Formula & Symmetry & Case & Method & Remark & Result \\
\hline
monoclinic Lu1 Nb1 O8 Ta1 Y1 & P2, no. 3 & - & LAK & - & m_e* 3.57 m_e \\
monoclinic Mg1 S3 Zn2 & Cc, no. 9 & (0 1 0) slab, 5.7 Å slab & PBEsol & doubtful: it includes the strain energy of another functional's geometry & surface energy per unit area 0.7 J/m2 \\
cubic Ir1 P1 Sr1 & P2₁3, no. 198 & As_P, 25% As-doped & LDA & - & mean density of states in a window of roughly ±0.4 eV centred on E_F 0.245 states/eV per atom \\
cuprostibite (Cu₂Sb) & - & (0 0 1) slab, 18.5 Å slab & LDA & - & work function Φ 4.8 eV \\
trigonal Cd6 S3 Se2 Te1 & P3m1, no. 156 & Vac_Cd (q = 0) (site 1 of 6), supercell of 36 atoms & PBE & - & average outward movement of the atoms coordinating the defect site -0.022 Å; maximum host-atom displacement 0.268 Å \\
monoclinic Co1 Rh1 & C2/m, no. 12 & - & MACE-MPA-0 (machine-learned potential) & - & average volume per atom 13 Å^3/atom \\
tetragonal Hf1 O4 Zr1 & P-4m2, no. 115 & - & r²SCAN & - & average volume per atom 11 Å^3/atom \\
monoclinic Hf1 S4 Se2 Sn2 & Cm, no. 8 & 2D sheet, N = 2 layers & optB88-vdW & doubtful & ionization energy 6.7 eV \\
Cr1 Si1 Te3 & - & Ag_Cr in a sheet, 1/6 substitution & MACE-MPA-0 (machine-learned potential) & - & substitution energy 0.7 eV \\
TaNbO5 & Pmn21 & (100) surface, 7.7 Å film & PBEsol & - & E_vac − E_CBM 4.1 eV \\
hexagonal In5 Mg1 & P-62m, no. 189 & (10-10) slab, 20.2 Å slab & PBE & doubtful: the k-mesh, or the interpolation on it, may be too coarse & mean density of states in a window of roughly ±0.2 eV centred on E_F 0.447 states/eV per atom \\
Pt2 S1 Se1 Te2 & - & 2D sheet & r²SCAN & doubtful & m_e* 1.51 m_e \\